Calculated properties

Crystal & Space group & Case & Theory & Remark & Result \\
\hline
Zr(CH$_{3}$)$_{2}$* → Zr(CH$_{3}$)* + CH$_{3}$* on the Si-terminated ZrSi$_{2}$(021) surface (c < a < b) & - & - & r2SCAN+rVV10//rev-vdW-DF2 & this method puts whole depositions too far uphill & energy of reaction with all species adsorbed separately -0.79 eV \\
Cu3Au & Pm-3m & cleavage on the (111) plane, L12 structure, cut between atomic planes 2.16 Å apart, with Cu and Au outermost on both sides & DFT-r2SCAN & - & traction at a rigid opening displacement of 0.15 Å 12.3 GPa; traction at a rigid opening displacement of 0.3 Å 17.8 GPa; traction at a rigid opening displacement of 0.45 Å 19.1 GPa; traction at a rigid opening displacement of 0.49 Å 19.2 GPa; traction at a rigid opening displacement of 0.6 Å 18.8 GPa; traction at a rigid opening displacement of 0.8 Å 16.3 GPa \\
InP (F-43m) with B on 1.56% of the In sites (3.1×10²⁰ cm⁻³) & - & periodic array of neutral dopants, at the undoped r2SCAN+rVV10 lattice, no spin-orbit coupling & DFT-r2SCAN & not checked against measurements & free-carrier-to-dopant ratio n$_{free}$/N$_{dop}$ (carriers in host bands) 0.00 \\
Si$_{4}$O$_{5}$N$_{2}$/Si(001) stack & - & N dangling bond (backed by two Si) with added F (charge 0; 5.0 Å into the amorphous Si4O5N2 from the interface; nearest its centre are N at 0.7 Å, F at 0.7 Å and Si at 2.1 Å) in a stack & PBEsol on HSE06 geometries & atoms' shifts narrowly missed their lab check; one small model of the interface & defect-induced Si 2p core-level binding-energy shift without final-state effects, for an individual atom 3.2 Å from the defect centre -0.04 eV; initial-state O 1s core-level shift (CLS) in binding energy due to the defect for a single atom at 3.2 Å from its centre (lower in value of 2 inequivalent sites there) -0.23 eV; defect-induced initial-state O 1s binding-energy shift for one atom 3.2 Å from the defect center (higher-valued of 2 site types at that distance) -0.01 eV; defect-induced O 1s core-level binding-energy shift without final-state effects, for an individual atom 3.3 Å from the defect centre 0.20 eV; defect-induced N 1s core-level binding-energy shift without final-state effects, for an individual atom 3.4 Å from the defect centre 0.22 eV; defect-induced Si 2p core-level binding-energy shift without final-state effects, for an individual atom 3.5 Å from the defect centre 0.04 eV \\
hydroxylated β-Ga2O3(010), with 5.8 terminal OH and 5.8 bridging OH per nm² & - & reaction O-H* + O-ZnEt* → (O)2Zn* + C2H6 (later ligand exchange; following O-H* + ZnEt2 → O-ZnEt* + C2H6; the grafted Zn is bonded to one O and two OH of the surface), 1.37 nm² cell & r2SCAN+rVV10 & not checked against measurements & reaction energy to the separated products -0.04 eV; energy change of reaction up to the adsorbed products -0.41 eV; desorption energy of the volatile product 0.37 eV \\
C & Fd-3m & S on C's site, charge +1, spin 1/2, about C3v symmetry, nucleus: C with 4 C at 1.53 to 1.55 Å, 3.9 Å from the atom with the most spin, mean of 6 alike & r2SCAN on HSE06 geometries & in a test radical the isotropic part was over 25% off the all-electron value & isotropic ¹³C hyperfine coupling constant 7.83 MHz; axial component b of the carbon-13 hyperfine tensor (A∥ = a + 2b) 0.55 MHz \\
O diffusion along the coincidence-site-lattice interface between Ir(111) and β-Si$_{3}$N$_{4}$(0001) & - & matched at 25:3 surface cells, rotated by 30°, Si3N4 strained by 3.2% and 3.2% & DFT-r2SCAN & this method missed its lab check; an idealized interface; metastable, as the host can rebuild around the defect; some host atoms leave their sites in the lowest form & E(O_i) − E(most stable O state there) 0.28 eV \\
layer of SiO$_{2}$ on top of Si$_{3}$N$_{4}$ & - & N atom (bonded to 3 Si at 1.68 to 1.84 Å; 2.4 Å from the defect's centre; 5.3 Å into the amorphous Si3N4 from the interface) at an N dangling bond (backed by two Si) with added H (charge +1; spin moment 1 μB; 6.4 Å into the amorphous Si3N4 from the interface) in a stack & DFT-HSE06 & one small model of the interface & IAO atomic charge of nitrogen in the electronic ground state -0.94 e \\
fluorinated anatase TiO2(101), with 5.2 terminal F and 5.2 bridging F per nm² & - & etch step *TiF + HCl(g) → *TiF-Cl + H (on 1 O), where Cl is shared with Ti (HCl splitting its H-Cl bond), at a site with one Ti that starts bonded to O at 1.86, O at 1.93, O at 1.93, O at 1.96, O at 2.00 and F at 1.98 Å, 1.16 nm² cell & r2SCAN+rVV10 & not checked against measurements; a lower path may exist & barrier height ΔE‡ above the adsorbed pre-reaction complex 1.97 eV; saddle-point energy relative to the separated-reactant asymptote 1.76 eV; E$_{a}$,rev 0.73 eV; overall activation barrier ΔE‡ (largest uphill difference between any state and a subsequent one) 1.97 eV \\
wurtzite GaN & P6$_{3}$mc, No. 186 & Cd–Si complex (Cd$_\text{Ga}$–Si$_\text{Ga}$), charge +1, spin 1/2, about C1 symmetry, nucleus: Ga with 4 N at 1.93 to 1.95 Å, 1.95 Å from the atom with the most spin, the lower in isotropic coupling's size of 2 such & DFT-HSE06 & - & nuclear quadrupole coupling constant (NQCC) of gallium-69 15.3 MHz; asymmetry parameter η 0.14; atomic spin population (Voronoi partitioning) -0.007 electrons; s-orbital spin population in the atom's PAW sphere -0.005 electrons; integrated p spin density inside the atomic PAW sphere -0.009 electrons; atomic d spin population ρ$_{d}$ (PAW sphere) 0.007 electrons \\
SiO$_{2}$ on pseudomorphic Si$_{0.5}$Ge$_{0.5}$(001) with the in-plane lattice constant of Si & - & Si dangling bond (backed by two Si and one Ge, a centre of the Pb family) with N in place of the Si near the interface, 0.9 Å into the Si0.5Ge0.5 from interface 1 & DFT-HSE06 & one site in one model & net spin moment, q = -1 1 Bohr magnetons; shortest bond length of the N atom, to Si, charge state -1 1.662 Å; q$_{IAO}$(N), charge state -1 -1.06 e; highest Hirshfeld atomic spin density, on Ge, q = -1 0.31 Bohr magnetons \\
Si diffusion in fcc Rh (bulk) & - & - & RPBE & the same calculation in r2SCAN missed its lab check & migration energy of the Si–vacancy pair on Rh sites 1.03 eV \\
amorphous In2O3 & - & O atom (neighbours In at 2.10 Å (which has 4 O), In at 2.14 Å (6 O), In at 2.17 Å (5 O), In at 2.52 Å (6 O); 2.51 Å from the defect) at an O vacancy with one H 3.3 Å away (charge 0; as H on metal; the missing O was bonded to 3 In; the metals nearest to the vacant site are In at 1.6 Å, In at 2.1 Å, In at 2.4 Å, In at 3.1 Å and In at 3.8 Å) & HSE06 on r2SCAN geometries & a learned potential made the glass; this form is never the stable one in HSE06 & s-orbital spin population in the atom's PAW sphere 0.008 electrons; p component of the local spin magnetization in the PAW sphere 0.055 electrons \\
buckled-dimer Si$_{0.5}$Ge$_{0.5}$(100)p(2×2) surface without adsorbates & - & Si atom (in H6NSi2; bonded to 3 H and N; one of 2 alike) of reacted trisilylamine (split into SiH3 (on Ge) and H6NSi2 (on Si)), coverage 0.82 per nm² & r2SCAN on r2SCAN+rVV10 geometries & one random arrangement of the alloy; other products may be lower & Si Bader charge (ground state) 2.72 e; final-state Bader charge of Si, including the core-hole charge 2.09 e; adsorbate's uptake of Bader electrons in response to core ionisation (overstates the charge transfer) 0.16; initial-state Si 2p3/2 CLS range over like atoms (max − min) 0.07 eV \\
Ni3Sn4 & C2/m & Ni3Sn4-type structure, axes b < c < a, β = 105°, in tension along [001], other stresses relaxed & DFT-r2SCAN & - & tensile modulus at low strain 145 GPa \\
gaseous WCp(NO) & - & name: (cyclopentadienyl)(nitrosyl)tungsten & binary-encounter-Bethe (BEB) theory on G0W0 levels//ωB97X-D3(BJ) & not checked against measurements; a ground state's spin is unsure; spin-contaminated & total electron-impact ionization cross section at the peak 22.3 Å²; E(σ$_{max}$) for electron-impact ionization 72 eV \\
TiC & Fm$\bar{3}$m, No. 225 & Re-for-Ti substitution, rich limits set by the pure elements or spontaneous vacancies, ignoring other compounds & RPBE on r2SCAN geometries & not checked against measurements & Re impurity formation energy in the Ti-rich limit, referenced to bulk Re 0.51 eV; Re impurity formation energy in the C-rich limit, referenced to bulk Re 0.01 eV \\
isolated Cu adatom on Al(111) with 25% Zn in the top layer & - & - & transition-state theory on r2SCAN+rVV10 & not checked against measurements; the added element's arrangement is assumed; only a scale, as the barrier is under 3 kT & adatom hop rate per path along the easy diffusion direction at 400 °C 1.6e+11 s⁻¹ \\
Al3Sc & Pm-3m & free-standing 3.07 nm thick (111) film, 13 atomic layers, with 3.5 F atoms/nm² adsorbed in an ordered layer on the top face, 300 K, current along [10-1], by projection on atomic spheres & DFT-r2SCAN & - & relative contribution of atomic layer 6 from the top (aluminum and scandium) to the ballistic conductance 8.3 %; relative contribution of atomic layer 7 from the top (aluminum and scandium) to the ballistic conductance 7.9 %; relative contribution of atomic layer 8 from the top (aluminum and scandium) to the ballistic conductance 7.4 %; relative contribution of atomic layer 9 from the top (aluminum and scandium) to the ballistic conductance 7.4 %; relative contribution of atomic layer 10 from the top (aluminum and scandium) to the ballistic conductance 6.3 %; relative contribution of atomic layer 11 from the top (aluminum and scandium) to the ballistic conductance 6.1 % \\
Ge(111) with one H on every top Ge atom after H→F exchange of 2.4 per nm² & - & 1.25 nm² cell & r2SCAN+rVV10 & this method missed its lab check on level shifts & E$_{v}$ of the slab's upper half relative to E$_{vac}$ -5.42 eV; vacuum-referenced CBM projected on the upper half of the slab -4.66 eV \\
a shorted capacitor of wurtzite Al0.67Sc0.33N (0001) between Ti-ended TiN(111) electrodes & - & 8 cation planes thick, ordered alloy with zigzag chains of the rarer cation, rock-salt TiN strained to fit the film, abrupt single-domain model, with W in place of the metal of the electrode's first plane at its top interface, polarized toward the top interface & r2SCAN+rVV10 & not checked against measurements & bulk-averaged out-of-plane polar cation–anion offset Δz$_{bulk}$ 0.50 Å \\
short-circuited W(110)/HfO$_{2}$(001)/W(110) capacitor with a polar Pca2_1 film & - & 8 cation planes thick, bcc W strained to fit the film, abrupt single-domain model, polarization counted from cubic fluorite, with 1 O added for each outermost cation at its top interface & RPBE on r2SCAN+rVV10 geometries & not checked against measurements & change in mean electron barrier of both interfaces on polarization reversal (P$_{up}$ − P$_{down}$) -0.40 eV; up-polarity energy with respect to down polarity 0.16 J/m2 \\
ZB GaAs & - & Pt-for-Ga substitution, charge 0, spin 3/2, about Td symmetry, nucleus: Ga with 4 As at 2.45 to 2.46 Å, 6.92 Å from the atom with the most spin, mean of 12 alike & PBEsol on HSE06 geometries & the ground state is unsure; the isotropic part lacks core polarization & A$_{iso}$(⁶⁹Ga) 2.01 MHz; ⁶⁹Ga anisotropic hyperfine parameter b (A∥ = a + 2b) 0.24 MHz \\
ZnTe & F$\bar{4}$3m, No. 216 & In-for-Zn substitution, charge +1, no free-carrier scattering, 1e20 defects/cm³ & r2SCAN + T-matrix and Boltzmann transport & this method missed its lab check on dopants that give free carriers; the defect's scattering is probably a little low; the change in the bonds probably reaches beyond the atoms calculated & 300 K lattice thermal conductivity with phonon MFPs boundary-limited to 20 nm 2.81 W/m·K; 300 K lattice thermal conductivity with phonon MFPs boundary-limited to 100 nm 5.91 W/m·K; 300 K lattice thermal conductivity with phonon MFPs boundary-limited to 1000 nm 11.4 W/m·K \\